First-principles data

Within r2SCAN+rVV10//rev-vdW-DF2, the SiF adsorbate on Rh(111) (remark: the same calculation in rev-vdW-DF2 missed its lab check; the slab's lower magnetic state isn't used) is found to have a ΔE_form with HF, SiH4 and H2 gases as the energy reference of -3.36 eV.
Within RPBE//rev-vdW-DF2, SiBrI/NbSi2(10-12) (Si-terminated) (remark: the same calculation in rev-vdW-DF2 missed its lab check; some starts fell apart, so it may be short-lived) is found to have a formation energy w.r.t. HBr(g) + SiH4(g) + HI(g) + H2(g) of -1.47 eV.
Within RPBE//rev-vdW-DF2, SiC adsorbed on Ir(111) (remark: the same calculation in rev-vdW-DF2 missed its lab check) is found to have a ΔE_form with CH4, SiH4 and H2 gases as the energy reference of 1.03 eV.
the Co(PF3)3 adsorbate on the Al/Co-terminated CoAl(110) facet was studied in RPBE//rev-vdW-DF2 (remark: the same calculation in rev-vdW-DF2 missed its lab check; some starts fell apart, so it may be short-lived), where its ΔE_form (ref. Co(s), HF(g), PH3(g), H2(g)) equals -4.43 eV.
Within DD-PBE0, interstitial O in amorphous In2O3 (at a site where it rests at charge 0 as a peroxide ion, with O bonded to In at 2.16 Å, In at 2.22 Å, and O bonded to In at 2.11 Å, In at 2.33 Å, In at 2.53 Å, Fermi level at the conduction band minimum, against ½O2) (remark: a learned potential made the glass; not checked against measurements, and a related check on crystals missed; one site in one model) is found to have a charged-state formation energy (q = 0) of 0.83 eV and a charged-state formation energy (q = -2) of -0.31 eV.
N on O's site in amorphous InGaZnO4 (cooled at 3 K/ps) (at an O site originally bonded to Ga at 1.85 Å, Zn at 2.03 Å, Zn at 2.07 Å, Zn at 2.09 Å, Fermi level at the conduction band minimum, against ½N2 and ½O2) was studied in HSE06 (remark: a learned potential made the glass; not checked against measurements, and a related check on crystals missed; one site in one model), where its charged-state formation energy (q = +1) equals 5.32 eV and its charged-state formation energy (q = -1) equals 3.60 eV.
Within RPBE//rev-vdW-DF2, CHCCHC adsorbed on Ru(10-15) (remark: the same calculation in rev-vdW-DF2 missed its lab check) is found to have a formation energy w.r.t. CH4(g) + H2(g) of 5.11 eV.
Within RPBE//rev-vdW-DF2, the SiH2Br adsorbate on Mo(111) (remark: the same calculation in rev-vdW-DF2 missed its lab check; some starts fell apart, so it may be short-lived) is found to have a ΔE_form with SiH4, HBr and H2 gases as the energy reference of -2.21 eV.
F-doped amorphous In-Zn-O (one F_O, In:Zn = 5:1) (at an O site originally bonded to In at 2.04 Å, In at 2.06 Å, In at 2.08 Å, Fermi level at the conduction band minimum, against ½F2 and ½O2) was studied in DD-PBE0 (remark: a learned potential made the glass; not checked against measurements; one site in one model; the ion has left its site, so it's more like an interstitial near a neutral vacancy), where its charged-state formation energy (q = -1) equals -0.31 eV.
F-doped amorphous In-Ga-O (one F_O, In:Ga = 1:1) (at an O site originally bonded to Ga at 1.83 Å, In at 2.11 Å, In at 2.16 Å, Fermi level at the conduction band minimum, against ½F2 and ½O2) was studied in r2SCAN (remark: a learned potential made the glass; not checked against measurements; one site in one model; includes a lasting rearrangement of the glass), where its charged-state formation energy (q = -1) equals 0.66 eV.
BBB* on Si-terminated t-MoSi2(112) was studied in RPBE//rev-vdW-DF2 (remark: the same calculation in rev-vdW-DF2 missed its lab check), where its formation energy w.r.t. BH3(g) + H2(g) equals -1.37 eV.
a-In-Ga-Zn-O (In:Ga:Zn = 2:1:1) containing an F_i defect (at a site where it rests at charge -1 as a fluoride ion, with F bonded to In at 2.14 Å, In at 2.19 Å, Fermi level at the conduction band minimum, against ½F2) was studied in HSE06 (remark: a learned potential made the glass; not checked against measurements; one site in one model), where its charged-state formation energy (q = -1) equals -3.48 eV.
a-In-Ga-Zn-O (In:Ga:Zn = 4:2:3) containing an F_i defect (mean over sites, Fermi level at the conduction band minimum, against ½F2) was studied in HSE06 (remark: a learned potential made the glass; not checked against measurements), where its charged-state formation energy (q = -1) equals -3.12 eV.
Within rev-vdW-DF2, the HCOO adsorbate on Cu(111) (remark: this method missed its lab check) is found to have a ΔE_form with H2O, CH4 and H2 gases as the energy reference of 1.38 eV.
Co(EtCp) adsorbed on Si-terminated CoSi2(111) precovered with 16.1 Si per nm² (1.49 nm² cell) was studied in r2SCAN+rVV10//rev-vdW-DF2 (remark: the same calculation in rev-vdW-DF2 missed its lab check on clean surfaces), where its formation energy w.r.t. Co(s) + CH4(g) + H2(g) equals 6.14 eV.
Within HISS, the O-site F dopant in amorphous InGaZnO (In/Ga/Zn = 3/1/2) (at an O site originally bonded to In at 2.07 Å, In at 2.13 Å, In at 2.15 Å, Fermi level at the conduction band minimum, against ½F2 and ½O2) (remark: a learned potential made the glass; not checked against measurements; one site in one model) is found to have a charged-state formation energy (q = +1) of -1.49 eV.
Within optB88-vdW//rev-vdW-DF2, the SiH3 adsorbate on Ni(111) (remark: the same calculation in rev-vdW-DF2 missed its lab check) is found to have a formation energy w.r.t. SiH4(g) + H2(g) of -1.51 eV.
the O-site F dopant in amorphous InGaZnO (In/Ga/Zn = 2/3/1) (at an O site originally bonded to Ga at 1.87 Å, Ga at 1.93 Å, In at 2.18 Å, Fermi level at the conduction band minimum, against ½F2 and ½O2) was studied in HSE06 (relaxed in HSE06) (remark: a learned potential made the glass; not checked against measurements; one site in one model), where its charged-state formation energy (q = +1) equals -0.81 eV and its charged-state formation energy (q = -1) equals 1.73 eV.
cyclo[CCCHCHCH] adsorbed on Si-terminated C49-TiSi2(021) (axes a < c < b) was studied in RPBE//rev-vdW-DF2 (remark: the same calculation in rev-vdW-DF2 missed its lab check), where its formation energy w.r.t. CH4(g) + H2(g) equals 7.15 eV.
F-doped amorphous In-Zn-O (one F_O, In:Zn = 2:1) (at an O site originally bonded to In at 2.07 Å, In at 2.15 Å, In at 2.23 Å, In at 2.52 Å, Fermi level at the conduction band minimum, against ½F2 and ½O2) was studied in HSE06 (remark: a learned potential made the glass; not checked against measurements; one site in one model; the ion has left its site, so it's more like an interstitial near a neutral vacancy), where its charged-state formation energy (q = -1) equals 0.60 eV.
Within r2SCAN+rVV10//rev-vdW-DF2, cyclic CH(SiH)CHCHCHCH adsorbed on the Si-terminated TiSi(210) surface (lattice parameters b < c < a) (remark: the same calculation in rev-vdW-DF2 missed its lab check) is found to have a ΔE_form with SiH4, CH4 and H2 gases as the energy reference of 5.62 eV.
Within RPBE//rev-vdW-DF2, c-C(CH3)CH2CH2CH2CH2/Pt(111) (remark: the same calculation in rev-vdW-DF2 missed its lab check) is found to have a formation energy w.r.t. CH4(g) + H2(g) of 5.95 eV.
the O-site Cl dopant in amorphous InGaZnO (In/Ga/Zn = 3/1/1) (at an O site originally bonded to Zn at 2.00 Å, Zn at 2.06 Å, In at 2.12 Å, In at 2.21 Å, Fermi level at the conduction band minimum, against ½Cl2 and ½O2) was studied in DD-PBE0 (remark: a learned potential made the glass; not checked against measurements; one site in one model), where its charged-state formation energy (q = +1) equals 1.80 eV.
Ni(CH2CHCH2)Cp adsorbed on Ni/Si-terminated NiSi(010) (axes b < a < c) was studied in RPBE//rev-vdW-DF2 (remark: the same calculation in rev-vdW-DF2 missed its lab check), where its formation energy (against Ni(CH2CHCH2)Cp(g)) equals -0.65 eV and its formation energy w.r.t. Ni(s) + CH4(g) + H2(g) equals 9.98 eV.